First-principles data

Task: estimate the MACE-MPA-0 (machine-learned potential) result for MnFeCo<sub>3</sub>Pd<sub>3</sub> (space group #99).
Answer: formation energy per atom -0.02 eV atom⁻¹

Q: What does DFT-HSE06 give for LaMgGa (space group #194)?
A: The formation energy per atom is -0.51 eV atom⁻¹.